First-principles data

When Ti6SeS5 [P-6m2, #187] (biaxially strained by +0.75% in the (0001) plane) is calculated with PET-OMat-S (machine-learned potential), the volume is 15.3 Å³ per atom.
We ran DFT-PBEsol on the niobium oxide Nb2O5 [P2/m, #10] and found that its energy relative to the I4/mmm structure is -143.5 meV/atom.
We ran PET-OMat-S (machine-learned potential) on CoPtCu6 [P-6m2] and found that its energy of formation is 0.04 eV per atom.
We ran DFT-PBE on the hafnium zirconium oxide HfZr2O6 [C2, #5] (+1.2% strain applied along the [100] axis) and found that its mean electron mass is 0.64 electron masses.
We ran r2SCAN+rVV10 on Co2FeTl intermetallic [Fm-3m, #225] and found that its mean Fermi velocity is 3.973 10⁵ m/s and its largest spin moment on one atom is 3.032 μB.
We ran LDA (VWN) on delta-Al3Pd2 and found that its density of states within about 0.2 eV of the Fermi level is 0.232 states/eV per atom.
When SnSi4C3Ge2 [R3m, #160] (at a pressure of 2 GPa) is calculated with WC, the volume is 15.3 Å³ per atom.
We ran DFT-PBE on the lithium tantalum oxide LiTaO3 [R-3c, #167] (at a pressure of 16 GPa) and found that its hole mass (harmonic mean over directions) is 0.696 m_e.